First-principles data

| formula | symmetry | theory | transverse speed of sound in a polycrystal [km/s] | elastic Debye temperature [K] |
|---|---|---|---|---|
| As3Ba3In2P | No. 8 | SevenNet-0 (machine-learned potential) | 1.331 | 140.1 |
| PoSSr2 | No. 123 | PBEsol | 2.162 | 222.6 |
| CoRh | No. 99 | PBEsol | 3.481 | 502.4 |
| Al5AsPSb3 | No. 160 | PBEsol | 2.909 | 325.3 |
| Cl6KMn2Rb | No. 65 | PET-OMat-S (machine-learned potential) | 2.311 | 259.5 |
| AsBi2La8P3Te2 | No. 12 | PET-OMAD-S (machine-learned potential) | 1.843 | 196.7 |
| Au2BaS4Sn | No. 23 | PBEsol | 1.281 | 146.0 |
| NbNi2V5 | No. 115 | SevenNet-0 (machine-learned potential) | 2.640 | 372.1 |
| InGaAl4P2As4 | C2/m | MACE-MPA-0 (machine-learned potential) | 2.791 | 350.7 |
| CaMgTi4O8 | Amm2 | SevenNet-l3i5 (machine-learned potential) | 4.112 | 626.5 |
| CHf3N5Sc2Y | No. 8 | PET-OMAD-S (machine-learned potential) | 4.180 | 601.9 |
| Ba2Pb3SnTe6 | No. 8 | PET-MAD-S 1.6 (machine-learned potential) | 1.756 | 174.0 |
| Ag3Ba2Ga6Hg | No. 187 | PBEsol | 1.852 | 222.3 |
| Al5Cu4GaSc2 | No. 65 | PET-OMat-S (machine-learned potential) | 3.670 | 481.5 |
| HgO3Si | No. 167 | PBEsol | 3.382 | 529.2 |
| GeRb2Zn | No. 63 | PBEsol | 1.371 | 141.5 |
| Au2CoCu2N2Ni3 | No. 69 | SevenNet-0 (machine-learned potential) | 1.825 | 270.7 |
| CsRbMgCrH6 | P3m1 | SevenNet-l3i5 (machine-learned potential) | 1.839 | 234.1 |
| CoFe12Ni3 | No. 221 | EAM (force field) | 2.873 | 422.6 |
| Ga3La2N6Y | No. 5 | PET-OMAD-S (machine-learned potential) | 2.815 | 385.4 |
| Ag5As2CuS8 | No. 5 | PET-MAD-S 1.6 (machine-learned potential) | 1.652 | 198.9 |
| Al3Ca2Se6 | No. 12 | PBEsol | 2.459 | 288.9 |
| Co2Cu6Ni5Pt3 | No. 1 | EAM (force field) | 2.229 | 328.9 |
| Fe2Ru2V3 | No. 166 | PBEsol | 3.157 | 455.2 |